| formula | space group | functional | vibrational free energy (50 K) [meV/atom] | vibrational free energy (100 K) [meV/atom] | vibrational free energy (200 K) [meV/atom] | vibrational free energy (298 K) [meV/atom] | vibrational free energy (600 K) [meV/atom] | vibrational free energy (1000 K) [meV/atom] |
|---|---|---|---|---|---|---|---|---|
| Cr4AlAuS8 | F-43m, no. 216 | r2SCAN | 46 | 44 | 32 | 11 | -95 | -294 |
| CaPO3F·2H2O | P-1, no. 2 | r2SCAN+rVV10 | 158 | 157 | 150 | 137 | 71 | -62 |
| anti-Th3P4-type Nd4Sb3 | - | r2SCAN+rVV10 | 18 | 11 | -18 | -59 | -229 | -514 |
| GeSi2O6 | C2/c, no. 15 | r2SCAN | 96 | 95 | 87 | 74 | 3 | -141 |
| Ca2SrAs2 | P-3m1, no. 164 | r2SCAN+rVV10 | 26 | 22 | 0.0 | -33 | -178 | -431 |
| NiGeO3 | R-3 | r2SCAN+U | 75 | 75 | 69 | 56 | -17 | -167 |
| ReCsF6 | R-3, no. 148 | r2SCAN | 45 | 39 | 18 | -13 | -147 | -382 |
| Li4GeO4 | Cmcm, no. 63 | r2SCAN | 80 | 79 | 74 | 63 | -5 | -149 |
| NbO2 | P21/c | r2SCAN | 69 | 68 | 61 | 48 | -30 | -188 |
| CaCu2Ge2 | I4/mmm | r2SCAN | 29 | 25 | 5 | -26 | -164 | -407 |
| Ca2RuO4 | Pbca | r2SCAN | 62 | 60 | 52 | 36 | -51 | -223 |
| Na4Mn2O5 | Fddd | r2SCAN+U | 59 | 58 | 50 | 34 | -54 | -226 |
| Ca2NAt | R-3m, no. 166 | r2SCAN | 34 | 30 | 11 | -19 | -151 | -386 |
| Y2CaGe4O12 | Cmme, no. 67 | r2SCAN | 72 | 70 | 61 | 45 | -39 | -205 |
| TaLa6O12 | R-3, no. 148 | r2SCAN | 48 | 45 | 32 | 10 | -98 | -299 |
| C6H6NO8PrS | P-1, no. 2 | r2SCAN+rVV10 | 170 | 169 | 163 | 152 | 98 | -17 |
| BaLaCuTe3 | P21/m | r2SCAN+rVV10 | 16 | 7 | -25 | -68 | -247 | -544 |
| Y2CSe | R-3m, no. 166 | r2SCAN | 39 | 37 | 22 | -3 | -122 | -337 |
| V2Ba2O7 | P-1, no. 2 | r2SCAN | 65 | 62 | 49 | 28 | -72 | -259 |
| Y5Ge4 | Cmce, no. 64 | r2SCAN | 25 | 20 | -1 | -34 | -180 | -433 |
| ordered In0.5Al0.5O | R-3m, no. 166 | r2SCAN | 70 | 69 | 61 | 46 | -35 | -198 |
| Li4TaNb3O12 | R3 | r2SCAN | 70 | 69 | 61 | 47 | -33 | -194 |
| WOF4 | I4, no. 79 | r2SCAN+rVV10 | 65 | 62 | 49 | 27 | -73 | -262 |
| Ag4(SO4)Te | P213 | r2SCAN | 54 | 48 | 27 | -4 | -137 | -367 |
| PdSbSe | P2_13, no. 198 | r2SCAN | 24 | 20 | -3 | -37 | -185 | -442 |
| K3TmP2O8 | P2_1/m, no. 11 | r2SCAN | 76 | 74 | 63 | 45 | -46 | -219 |
| ordered Ga0.5Al0.5Bi | R3m, no. 160 | r2SCAN+rVV10 | 25 | 18 | -9 | -46 | -205 | -474 |
| BiK3Se3 | P2_13, no. 198 | r2SCAN+rVV10 | 18 | 11 | -18 | -59 | -229 | -515 |
| double perovskite ReBa2LiO6 | - | r2SCAN | 58 | 56 | 43 | 23 | -78 | -268 |
| NbTaLi2O4 | P-6m2, no. 187 | r2SCAN | 71 | 71 | 65 | 53 | -19 | -171 |
| PbBaGeO4 | P2_12_12_1, no. 19 | r2SCAN | 54 | 50 | 35 | 10 | -103 | -309 |
| ordered Mg0.9375Zn0.0625O | P4/mmm, no. 123 | r2SCAN | 73 | 73 | 68 | 57 | -11 | -158 |